DFT results

Formula & System & Method & Remark & Initial-state O 1s binding-energy shift (relative to its element's mean in the defect-free film) [eV] & Initial-state O 1s binding-energy shift (relative to the same atom without the defect) [eV] \\
\hline
amorphous InGaZnO4 of low density (5.24 g/cm³) & O atom (bonded to 1 In and 2 Zn; 2.97 Å from the defect) at an O vacancy holding one H (charge -1; as H on metal; the missing O was bonded to 2 Ga and 1 Zn; nearest metals Ga at 1.8 Å, Zn at 2.0 Å, Ga at 2.8 Å, Zn at 3.1 Å and Zn at 3.6 Å) & r²SCAN & not checked against measurements; a learned potential made the glass; it may ionize in a larger cell; metals trap two of the electrons, and in HSE06 such forms are almost never as stable as charge +1; without the cell's charged background, about 0.2 eV higher per unit of positive charge; with the core hole its sign may differ & -0.02 & 0.01 \\